DFT results

Within LDA, LiRuPb2O6 (space group #146) (remark: doubtful: it includes the strain energy of another functional's geometry) is found to have a formation energy of -1.5 eV per atom.
Within r2SCAN, Rh3IrAl4 (space group #123) is found to have a formation energy of -1.1 eV per atom.
Within PET-MAD-S 1.6 (machine-learned potential), Zr3GeP (space group #63) (remark: doubtful: it relaxed to a cell whose proportions differ from the given one's by over 8%) is found to have a formation energy of -1.1 eV per atom.
PbHg6Te7 (space group #160) was studied in PET-OMAD-S (machine-learned potential), where its formation energy equals -0.1 eV per atom.
La2Zn3In5 (space group #5) was studied in MACE-MPA-0 (machine-learned potential), where its formation energy equals -0.3 eV per atom.
Within TPSS, Ta3CoNi2Si3 (space group P3m1) (remark: doubtful: it includes the strain energy of another functional's geometry) is found to have a formation energy of -0.1 eV per atom.
Within LDA, Hg2Sn2Se3Te (space group #38) (remark: doubtful: it includes the strain energy of another functional's geometry) is found to have a formation energy of -0.2 eV per atom.
Rb2LiScH6 (space group #225) was studied in HSE06, where its formation energy equals -0.3 eV per atom.
Ag4In3Sn3 (space group #156) was studied in PBEsol, where its formation energy equals 0.0 eV per atom.
carbon dioxide (space group #205) was studied in SevenNet-l3i5 (machine-learned potential) (remark: doubtful: it includes the strain energy of another functional's geometry), where its formation energy equals -1.3 eV per atom.
Ba4NiTaO8 (space group #65) was studied in r2SCAN, where its formation energy equals -2.8 eV per atom.
Within r2SCAN, PbMoF6 (space group #166) is found to have a formation energy of -2.6 eV per atom.